Task: estimate the LDA on r²SCAN+rVV10 geometries result for a free-standing (111) film of 5 cation layers cut from polar orthorhombic (Pca21) HfO2 (polar axis c, with 3 H2O taken up on each face per 45 Å² cell) (remark: not checked against measurements).
Answer: parent bulk phase energy with the monoclinic (P21/c) bulk set to zero 48.6 meV per cation

Task: estimate the r²SCAN on r²SCAN+rVV10 geometries result for an isolated slab with 8 metal-atom layers built from bulk ferroelectric Pca21 Hf0.5Zr0.5O2 in the (111) orientation (polar axis along c, alternating Hf and Zr planes, 4 H2O adsorbed per 45 Å² surface cell on each side) (remark: not checked against measurements).
Answer: parent bulk phase energy with the monoclinic (P21/c) bulk set to zero 54.6 meV per cation

Q: What does one-shot HSE06 on r²SCAN+rVV10 orbitals and geometries give for an isolated slab with 5 metal-atom layers built from bulk Fm-3m ZrO2 in the (111) orientation (adsorbate density 4 H2O/45 Å² on each face) (remark: not checked against measurements)?
A: The parent bulk phase energy with the monoclinic (P21/c) bulk set to zero is 174.4 meV per cation.